DFT results

ordered W₀.₂₅Mo₀.₇₅Se₀.₅Te₁.₅ [P3m1, No. 156], neutral V_{Te} defect (site 3 of 6), 36-atom host supercell, chemical potentials taken from the elemental phases; LDA (remark: doubtful: it includes the strain energy of another functional's geometry); defect formation enthalpy ΔH_f: 2.85 eV